Computed values

iron(III) oxychloride (Pmmn), nanosheet, 2L by rev-vdW-DF2 => DOS within ~0.2 eV of E_F 1.039 states/eV per atom, electron spin polarization in an energy window around E_F -45.34 %, largest on-site spin moment 3.356 μ_B
CoCu(11-20) (R-3m), 8.6 Å thick film by PBEsol => DOS within ~0.2 eV of E_F 1.036 states/eV per atom, electron spin polarization in an energy window around E_F -65.12 %, largest on-site spin moment 1.789 μ_B
NbW2S5Se (Cm), sheet, 2 layers by PBE+D3(BJ) => DOS within ~0.2 eV of E_F 0.410 states/eV per atom
Au3Cu (Pm-3m), (111) surface, 6.9 Å film by PBEsol (remark: doubtful) => DOS within ~0.2 eV of E_F 0.432 states/eV per atom
TiGeSi(001) (P2/c), 8.6 Å thick film by PBEsol => DOS within ~0.2 eV of E_F 0.701 states/eV per atom
niobium(III) nitride, slab model of the (11-20) surface, thickness of about 9 Å, with substitution of the outermost Nb by Ta by PBEsol => DOS within ~0.2 eV of E_F 0.555 states/eV per atom
W2AlSi3(110) (P4mm), 6.9 Å thick film by PBE => DOS within ~0.2 eV of E_F 0.745 states/eV per atom
NiSi2 (Fm-3m), (111) surface, 9.3 Å film by rev-vdW-DF2 => DOS within ~0.2 eV of E_F 0.344 states/eV per atom
VTaC2(110) (P4/mmm), 4.4 Å thick film by PBEsol => DOS within ~0.2 eV of E_F 0.499 states/eV per atom
lutetium nickel borocarbide(100) (I4/mmm), 5.1 Å thick film by MS2 => DOS within ~0.2 eV of E_F 0.509 states/eV per atom
HfSnS4 (C2/m) by LDA => DOS within ~0.2 eV of E_F 0.102 states/eV per atom
Si3C(110) (Imm2), 12.9 Å thick film by r2SCAN => DOS within ~0.2 eV of E_F 0.155 states/eV per atom
NiAg3 (P4/mmm) by PBE (remark: doubtful) => DOS within ~0.2 eV of E_F 0.559 states/eV per atom
TaW(010) (Cmmm), 9.3 Å thick film by vdW-DF-cx => DOS within ~0.2 eV of E_F 0.781 states/eV per atom
Pt2GeSi(100) (Pmn2_1), 5.5 Å thick film by LDA => DOS within ~0.2 eV of E_F 0.456 states/eV per atom
hafnium monosilicide, slab model of the (100) surface, slab thickness of about 14 Å by r2SCAN => DOS within ~0.2 eV of E_F 0.377 states/eV per atom
tetragonal tin monophosphide by WC => DOS within ~0.2 eV of E_F 0.250 states/eV per atom, average v_F 13.56 10⁵ m/s
MoReS4 (Pm), nanosheet, 2L by r2SCAN+rVV10 => DOS within ~0.2 eV of E_F 0.465 states/eV per atom
InAl4(110) (I4/mmm), 6.3 Å thick film by PBE (remark: doubtful) => DOS within ~0.2 eV of E_F 0.465 states/eV per atom
Cu5Zn2(001) (C2/m), 5.8 Å thick film by PBEsol => DOS within ~0.2 eV of E_F 0.272 states/eV per atom
Pd2InSb(100) (Pmn2_1), 3.9 Å thick film by PBE => DOS within ~0.2 eV of E_F 0.689 states/eV per atom
LaMn2Si2(101) (I4/mmm), 11.1 Å thick film by r2SCAN => DOS within ~0.2 eV of E_F 0.676 states/eV per atom, electron spin polarization in an energy window around E_F -18.21 %, largest on-site spin moment 3.300 μ_B
HfZrSi2 (Pmc21) by PBEsol => DOS within ~0.2 eV of E_F 0.237 states/eV per atom
SrZn2Ag(110) (P4/mmm), 12.1 Å thick film by PBE => DOS within ~0.2 eV of E_F 0.496 states/eV per atom
PtNiGe2(010) (P2_1/m), 7.2 Å thick film by LDA => DOS within ~0.2 eV of E_F 0.495 states/eV per atom
HfZrN (Pmn2_1) by LDA => DOS within ~0.2 eV of E_F 0.475 states/eV per atom
ZrMoS4 (Pmmn), nanosheet, 1 layer thick by LDA => DOS within ~0.2 eV of E_F 0.604 states/eV per atom
MnPt3, slab model of the (111) surface, thickness of about 9 Å, with substitution of the outermost Mn by Nb by PBEsol (remark: doubtful) => DOS within ~0.2 eV of E_F 0.800 states/eV per atom
face-centered cubic copper(111), 16.8 Å thick film by r2SCAN => DOS within ~0.2 eV of E_F 0.306 states/eV per atom
TaNbN(11-20) (P3m1), 6.2 Å thick film by rev-vdW-DF2 => DOS within ~0.2 eV of E_F 0.769 states/eV per atom
Ti2CuAl3(010) (Cm), 5.8 Å thick film by r2SCAN => DOS within ~0.2 eV of E_F 0.880 states/eV per atom
α-MnS (Fm-3m) by PBE (remark: not the ground state) => DOS within ~0.2 eV of E_F 0.497 states/eV per atom, average v_F 5.458 10⁵ m/s, electron spin polarization in an energy window around E_F -0.57 %, largest on-site spin moment 4.057 μ_B; vs experimental value: ordered moment 5 μB (α, for Mn, 4.2 K)